Within RPBE//rev-vdW-DF2, the reaction Zn(C2H5)(acac)* → Zn(C2H5)* + acac* on Pt(111) (acac: acetylacetonate) (remark: a bond is so stretched that an adsorbate may be little more than its pieces; a pose with a barely broken bond is lower) is found to have a forward activation barrier from the adsorbed reactant of 0.14 eV.
Within optB88-vdW//rev-vdW-DF2, the reaction CH3CH(CH3)OH* → CH3C(CH3)OH* + H* on Rh(111) precovered with 1.9 (MeCp) per nm² (1.57 nm² cell) (remark: the same calculation in rev-vdW-DF2 missed its lab check on clean surfaces' barriers) is found to have a forward activation barrier from the adsorbed reactant of 0.89 eV.
the reaction Hf(NH2)Cp2Cl* → Hf(HCl)Cp2(NH)* on Hf/N-terminated HfN(100) was studied in r²SCAN+rVV10//rev-vdW-DF2 (remark: the same calculation in rev-vdW-DF2 missed its lab check; the barrier may be far too high, as the path may not begin at the reactant's lowest pose; the path's real top is probably higher; probably too high; only an estimate, as no saddle converged; a reactant or product has no intact minimum), where its forward activation barrier from the adsorbed reactant equals 4.26 eV.
the reaction Mo(CH2CHCH2)Cp(CO)2* → Mo(CH2CHCH2)(CO)2* + (Cp)* on Mo(321) precovered with 10.8 H per nm² (simulation cell of 1.67 nm² in the surface plane) was studied in r²SCAN+rVV10//rev-vdW-DF2 (remark: the same calculation in rev-vdW-DF2 missed its lab check on clean surfaces' barriers; an adsorbate's ring lies on the surface, and has nearly left its metal; the barrier may be too high, as the path starts above the reactants' lowest state), where its forward activation barrier from the adsorbed reactant equals 0.49 eV.
the reaction Ni(CO)4* → Ni(CO)3* + CO* on Al/Ni-terminated NiAl(110) precovered with 4.3 CO per nm² (simulation cell of 0.94 nm² in the surface plane) was studied in optB88-vdW//rev-vdW-DF2 (remark: the same calculation in rev-vdW-DF2 missed its lab check on clean surfaces' barriers; an adsorbed state may be short-lived; it may split as it lands), where its forward activation barrier from the adsorbed reactant equals 0.01 eV.
loss of a C atom from COH* to the Al-terminated Ni2Al3(10-11) surface, leaving OH* + C* was studied in RPBE//rev-vdW-DF2, where its forward activation barrier from the adsorbed reactant equals 0.24 eV.
CH3CH2I* → CH2CH2I* + H* on Ir(111) already carrying 2.9 × 10¹⁴ CH2CHCH2/cm² (simulation cell of 1.03 nm² in the surface plane) was studied in optB88-vdW//rev-vdW-DF2 (remark: the same calculation in rev-vdW-DF2 missed its lab check on clean surfaces' barriers; the layer rearranges into a higher form than its reference, and a lower one may exist; further bonds break past the saddle), where its forward activation barrier from the adsorbed reactant equals 0.45 eV, its ETS − E(separately adsorbed products) equals 0.23 eV and its transition-state energy relative to that on the clean surface, both referenced to the gas phase equals 0.54 eV.
Within r²SCAN+rVV10//rev-vdW-DF2, CH2C(CH)N* → CH2CCH* + N*, Al/Cu-terminated θ-CuAl2(101) (remark: the same calculation in rev-vdW-DF2 missed its lab check; the surface itself rearranges) is found to have a forward activation barrier from the adsorbed reactant of 1.03 eV.
the SiCl3–Cl bond-breaking step SiCl4* → SiCl3* + Cl* on Si-terminated Mo3Si(110) with 3.7 N(CH3)2 nm⁻² preadsorbed (simulation cell of 1.35 nm² in the surface plane) was studied in r²SCAN+rVV10//rev-vdW-DF2 (remark: the same calculation in rev-vdW-DF2 missed its lab check on clean surfaces' barriers; the search may have missed a lower arrangement of the layer; DFT didn't follow the whole path), where its forward activation barrier from the adsorbed reactant equals 1.16 eV and its Ea,app (from the gas-phase reactant) equals 0.83 eV.
the dissociation step *Ru(CO)5 → *Ru(CO)4 + *CO on H/Ru(0001) with 7.5 H atoms per nm² already on the surface (simulation cell of 1.59 nm² in the surface plane) was studied in RPBE//rev-vdW-DF2 (remark: a ligand is bound by another atom than usual; it may split as it lands), where its forward activation barrier from the adsorbed reactant equals 0.11 eV.
Within r²SCAN+rVV10//rev-vdW-DF2, surface decomposition of SiBrCl2* to SiBrCl* + Cl* on the Si termination of Mo5Si3(110) (remark: the same calculation in rev-vdW-DF2 missed its lab check) is found to have a forward activation barrier from the adsorbed reactant of 0.33 eV.
the Al(CH3)3* → Al(CH3)2* + CH3* step on Al-terminated RuAl(100) already holding 1.9 PF3* per nm² (simulation cell of 1.07 nm² in the surface plane) was studied in optB88-vdW//rev-vdW-DF2 (remark: the same calculation in rev-vdW-DF2 missed its lab check on clean surfaces' barriers; an adsorbed state may be short-lived), where its forward activation barrier from the adsorbed reactant equals 0.71 eV.
Within rev-vdW-DF2, the reaction Ti(CH3)* → Ti* + CH3* on Si/Ti-terminated C54-TiSi2(131) (axes a < b < c) (remark: this method missed its lab check) is found to have a forward activation barrier from the adsorbed reactant of 0.81 eV.
Within rev-vdW-DF2, the surface reaction SiCl3* → SiCl2* + Cl* on CsCl-type RuSi (110), Ru/Si-terminated, carrying 14.4 Si per nm² beforehand (simulation cell of 0.97 nm² in the surface plane) (remark: this method missed its lab check on clean surfaces' barriers) is found to have a forward activation barrier from the adsorbed reactant of 0.59 eV.